Calculated properties

Compound	System	Method	Remark	Forward barrier Ea,fwd, referenced to the adsorbed reactant [eV]	Transition-state energy relative to the gas-phase reactant [eV]
SiH4(ads) → SiH3(ads) + H(ads) on Si-terminated CoSi2(111) at a Cp precoverage of 4.0 nm⁻²	1.49 nm² cell	rev-vdW-DF2	this method missed its lab check on clean surfaces' barriers; the layer has a lower arrangement that the search missed; the barrier may be too high, as the path starts above the reactants' lowest state; the saddle has no imaginary mode on a rigid slab; the layer rearranges into a higher form than its reference, and a lower one may exist; DFT didn't follow the whole path	0.55	0.28
reaction ScCp2Cl* → ScCpCl* + (Cp)* on Al/Sc-terminated Al3Sc(111) precovered with 5.4 C2H5 per nm²	2.03 nm² cell	optB88-vdW//rev-vdW-DF2	the same calculation in rev-vdW-DF2 missed its lab check on clean surfaces' barriers; the layer rearranges into a higher form than its reference, and a lower one may exist; DFT didn't follow the whole path	2.78	1.86